At the r2SCAN level, trigonal PdNiSn2 in P-3m1 (remark: without LO-TO splitting) shows a highest Γ-point phonon frequency of 239 cm⁻¹.
At the PBEsol level, rorisite (CaFCl) in P4/nmm (+1.5% biaxial strain in the (001) plane) shows an effective mass of electrons of 0.63 m₀.
At the MEAM (force field) level, rock-salt titanium mononitride in Fm-3m (+1.6% [111] uniaxial strain) (remark: without LO-TO splitting) shows a highest Γ-point phonon frequency of 540 cm⁻¹.
At the GLLB-SC level, rhombohedral ordered Mg0.5Zn0.5Se in R-3m ([11-20], [0001] shear strain component = +3.38%) (remark: doubtful) shows a directional harmonic mean hole mass ⟨1/mh*⟩⁻¹ of 0.563 m₀.
According to PET-OMAD-S (machine-learned potential), SrAlSiH in P3m1 has a bulk modulus B0 of 52 GPa.
According to PET-OMat-S (machine-learned potential), tetragonal ordered Ga0.5Al0.5N in P4/mmm ((001) plane strained biaxially by +1.2%) has an energy difference ΔE with respect to the unstrained lattice of 2.779 meV per atom and an average in-plane stress (tensile positive) of 3.991 GPa.
According to PBEsol, OsO2 in P42/mnm (+2% biaxial strain in the (001) plane) has a (ρλ)_c of 11.82 10⁻¹⁶ Ω m², an energy difference ΔE with respect to the unstrained lattice of 12.08 meV per atom and an average in-plane stress (tensile positive) of 8.371 GPa.
According to HSE06@PBE, trigonal LN has a calculated Eg^dir of 5.483 eV. In experiments on LiNbO3 (R3c), the smallest direct gap is 3.8 eV (single crystal, optical absorption).